Computed values

Sr$_3$P$_4$ (#43) was studied in r2SCAN+rVV10, where its mean atoms-in-molecules (AIM) charge on Sr equals 1.42 e and its mean atoms-in-molecules (AIM) charge on P equals -1.07 e.
Within r²SCAN, Mg8Zn2Ga3 (Cmmm) is found to have a real permittivity ε′ at 633 nm of -18 and an ε$_2$ at 633 nm of 24.
Y$_5$MgS$_6$ (#12) was studied in r²SCAN, where its ε$_2$ at 0.5 eV excluding the intraband (Drude) term equals 109, its ε$_2$ at 0.75 eV excluding the intraband (Drude) term equals 61, its ε$_2$ at 1 eV excluding the intraband (Drude) term equals 19, its ε$_2$ at 1.25 eV excluding the intraband (Drude) term equals 9.7, its ε$_2$ at 1.5 eV excluding the intraband (Drude) term equals 6.4 and its ε$_2$ at 2 eV excluding the intraband (Drude) term equals 3.0.
Within r2SCAN+rVV10, La$_2$SnSb (#63) is found to have an ε$_2$ at 0.5 eV excluding the intraband (Drude) term of 19, an ε$_2$ at 0.75 eV excluding the intraband (Drude) term of 15, an ε$_2$ at 1 eV excluding the intraband (Drude) term of 17, an ε$_2$ at 1.25 eV excluding the intraband (Drude) term of 12, an ε$_2$ at 1.5 eV excluding the intraband (Drude) term of 9.8 and an ε$_2$ at 2 eV excluding the intraband (Drude) term of 13.